First-principles data

trigonal MoSnCdO6 [P312], neutral Li interstitial defect (Li_i), supercell of 27 atoms; DFT (PBE); maximum host-atom displacement 0.247 Å
monoclinic InSc2Y2N5 [C2/m], neutral Y-on-Sc antisite (Y_Sc), 30 atoms per supercell, pure elements as reference; DFT (PBEsol); E_f 0.42 eV
cubic Sn7Ge [P-43m]; r²SCAN+rVV10; cell volume per atom 33.2 Å³/atom
tetragonal Zr2As3Se [P4mm], neutral H interstitial defect (H_i), 24 atoms per supercell, pure elements as reference; rVV10 (remark: doubtful: it includes the strain energy of another functional's geometry); E_f 1.20 eV
monoclinic CdPtHf4 [C2/m]; PET-OMat-S (machine-learned potential) (remark: without LO-TO splitting); highest phonon wavenumber at q = 0 (without LO–TO splitting) 167 cm-1
tungsten diselenide, Nb-for-W substitution (Nb_W) in a sheet, with 11.1% niobium; DFT (PBE); E_vac − EF 5.28 eV
trigonal NbTaN [P31m]; r2SCAN meta-GGA; lattice constant a 5.297 Å; c-axis lattice parameter 4.961 Å; ρ_calc 11.89 g/cm3; mean NN distance 2.152 Å; average distance from Nb to its 3 nearest neighbors 2.166 Å
Sn2Pt, (111)-cut slab, approximately 11 Å thick; DFT (PBE); E_vac − EF 4.12 eV
diamond cubic Si [Fd-3m]; HSE06 hybrid DFT; calculated smallest direct gap 3.315 eV; vs experimental value: smallest direct gap 3.4 eV (298 K, at Γ)
wurtzite InSb [P63mc], (10-10) surface, 12.2 Å film; DFT (PBE); specific surface energy 0.31 J/m²
rock-salt HfN [Fm-3m], Sc substituting for Hf, 1 in 16; DFT (PBE); DOS within ~0.4 eV of EF 0.300 states/eV per atom
monoclinic PZT 50/50 [Pm], N-for-O substitution (N_O) (next to 2 Zr), 1-in-18 replacement; AM05 (remark: doubtful: it includes the strain energy of another functional's geometry); substitution energy E_sub 4.90 eV
orthorhombic PdPtSi2 [Pmn2_1]; MACE-MPA-0 (machine-learned potential); polycrystalline shear modulus in the Voigt-Reuss-Hill approximation 64.79 GPa; Hill Young's modulus EH 171.9 GPa
C40 tantalum disilicide [P6_222], (0001) face, 10.9 Å thick film; DFT (PBE); E_vac − EF 4.35 eV; vs experimental value: TaSi2 (P6222): work function 4.71 eV (298 K)
orthorhombic LiAgS [Cmcm], (100) face, 4.5 Å thick film; PBE+D3(BJ); valence band maximum below the vacuum level 5.45 eV
HfC, (001) film, about 12 Å thick, with Nb for the outermost Hf; DFT-LDA; E_vac − EF 4.01 eV